DFT results

According to r2SCAN+rVV10, a free-standing (010) film of 6 cation layers cut from polar orthorhombic (Pca21) HfO2 (polar axis c, with 1 × (O replaced by 2 F) on each face per 26 Å² cell) (remark: not checked against measurements) has a mean bond length of F bound to 1 cation (at the surface) of 1.91 Å, a mean Bader charge of F bound to 1 cation (at the surface) of -0.69 e, a mean bond length of F bound to 2 cations (at the surface) of 2.09 Å, a mean Bader charge of F bound to 2 cations (at the surface) of -0.74 e, a mean bond length of O bound to 2 cations (at the surface) of 1.96 Å and a mean Bader charge of O bound to 2 cations (at the surface) of -1.20 e.